Computed values

[a learned potential (on structures that it relaxed and DFT didn't)] LaCdTiNbO7 (Imma), ion: O, by: vacancy, directions: 1: ML-potential V_O hopping barrier E_mig for the easiest percolating pathway = 0.72 eV
[a learned potential (on structures that it relaxed and DFT didn't)] pyrochlore calcium pyroantimonate, ion: O, by: vacancy, directions: 1: ML-potential V_O hopping barrier E_mig for the easiest percolating pathway = 4.20 eV
[a learned potential (on structures that it relaxed and DFT didn't)] BeAl2O4 (beryllium aluminate) (Pnma), ion: O, by: vacancy, directions: 1: ML-potential V_O hopping barrier E_mig for the easiest percolating pathway = 1.85 eV
[a learned potential (on structures that it relaxed and DFT didn't)] Bi1 Cu1 O2 (P21/m), ion: O, by: vacancy, directions: 1: ML-potential V_O hopping barrier E_mig for the easiest percolating pathway = 0.53 eV
[a learned potential (on structures that it relaxed and DFT didn't)] delafossite copper indium oxide, ion: O, by: vacancy, directions: 1: ML-potential V_O hopping barrier E_mig for the easiest percolating pathway = 0.57 eV
[a learned potential (on structures that it relaxed and DFT didn't)] Ce1 Ni2 O4 (P4/nmm), ion: O, by: vacancy, directions: 1: ML-potential V_O hopping barrier E_mig for the easiest percolating pathway = 0.41 eV
[a learned potential (on structures that it relaxed and DFT didn't)] La2 O7 Pt2 (Fd-3m), ion: O, by: vacancy, directions: 1: ML-potential V_O hopping barrier E_mig for the easiest percolating pathway = 1.49 eV
[a learned potential (on structures that it relaxed and DFT didn't)] gahnite (zinc aluminate), ion: O, by: vacancy, directions: 1: ML-potential V_O hopping barrier E_mig for the easiest percolating pathway = 1.41 eV
[a learned potential (on structures that it relaxed and DFT didn't)] Li2SiO3 (lithium metasilicate) (Cmc21), ion: O, by: vacancy, directions: 1: ML-potential V_O hopping barrier E_mig for the easiest percolating pathway = 1.97 eV
[a learned potential (on structures that it relaxed and DFT didn't)] Y3OsO7 (Cmcm), ion: O, by: vacancy, directions: 1: ML-potential V_O hopping barrier E_mig for the easiest percolating pathway = 1.04 eV
[a learned potential (on structures that it relaxed and DFT didn't)] beta-lead(II) oxide (Pbcm), ion: O, by: vacancy, directions: 1: ML-potential V_O hopping barrier E_mig for the easiest percolating pathway = 0.08 eV
[a learned potential (on structures that it relaxed and DFT didn't)] grossular (Ca3Al2Si3O12), ion: O, by: vacancy, directions: 1: ML-potential V_O hopping barrier E_mig for the easiest percolating pathway = 1.42 eV